Crystal & Case & Theory & Remark & Ru-N distance in the transition state (breaking bond) [Å] & N-H distance in the transition state (forming bond) [Å] & Magnitude of the transition state's imaginary frequency (rigid slab) [cm-1] & Net Bader charge on the adsorbate in the transition state [e] & Zero-point correction to the forward barrier [eV] \\
\hline
reaction Ru(Me-amd)2* + H* → Ru(Me-amd)* + HMe-amd* on Al/Ru-terminated RuAl(110) & HMe-amd: N,N'-dimethylacetamidine, Me-amd: N,N'-dimethylacetamidinate & rev-vdW-DF2 & the saddle is only one stage's, and another may be higher; the barrier may be far too high, as the path may not begin at the reactant's lowest pose; DFT didn't follow the whole path & 2.22 & 1.38 & 1062 & -1.64 & -0.11 \\